First-principles data

ferroelectric orthorhombic HfO2, carbon–vacancy complex (C_O–V_O), charge +3, spin 1/2, on the O site with 3 Hf at a mean 2.10 Å and the O site with 4 Hf at a mean 2.18 Å, about C1 symmetry, nucleus: O with 3 Hf at 2.03 to 2.14 Å, 2.66 Å from the atom with the most spin; HSE06 (remark: the electron may be partly the host's own); isotropic ¹⁷O hyperfine coupling a: -16.2 MHz; axial ¹⁷O hyperfine coupling b (A∥ = a + 2b): -5.33 MHz; quadrupole coupling eQVzz/h of ¹⁷O: 1.96 MHz; field-gradient asymmetry η: 0.40; net spin on the atom (in its Voronoi cell): 0.038 electrons; net s spin on the atom (in its PAW sphere): 0.002 electrons
α-Al2O3 (R-3c), gold substituting for aluminum (Au_Al), charge -1, spin 1/2, about C1 symmetry, nucleus: O with 3 Al at 1.77 to 1.88 Å and 1 Au at 2.15 Å, 2.15 Å from the atom with the most spin; DD-PBE0 on HSE06 geometries; isotropic ¹⁷O hyperfine coupling a: 7.21 MHz; axial ¹⁷O hyperfine coupling b (A∥ = a + 2b): 1.12 MHz; quadrupole coupling eQVzz/h of ¹⁷O: 2.05 MHz; net spin on the atom (in its Voronoi cell): -0.007 electrons
baddeleyite (ZrO2), hafnium–titanium complex (Hf_Zr–Ti_Zr), charge -1, spin 1/2, about C1 symmetry, nucleus: O with 3 Zr at 2.14 to 2.25 Å and 1 Ti at 2.20 Å, 2.2 Å from the atom with the most spin; PBEsol on HSE06 geometries; isotropic ¹⁷O hyperfine coupling a: 2.60 MHz; axial ¹⁷O hyperfine coupling b (A∥ = a + 2b): -1.56 MHz; quadrupole coupling eQVzz/h of ¹⁷O: -0.61 MHz; net spin on the atom (in its Voronoi cell): 0.011 electrons
ordered Hf0.5Zr0.5O2 (Pc), aluminum–nitrogen complex (Al_Zr–N_O), polar orthorhombic phase, Hf and Zr in alternate (001) planes, charge -1, spin 1/2, on the O site with 1 Hf and 2 Zr at a mean 2.11 Å, about C1 symmetry, nucleus: O with 2 Zr at 2.02 to 2.20 Å and 1 Hf at 2.12 Å, 2.7 Å from the atom with the most spin; DD-PBE0 on HSE06 geometries; isotropic ¹⁷O hyperfine coupling a: -13.1 MHz; axial ¹⁷O hyperfine coupling b (A∥ = a + 2b): -7.24 MHz; quadrupole coupling eQVzz/h of ¹⁷O: 1.46 MHz; net spin on the atom (in its Voronoi cell): 0.043 electrons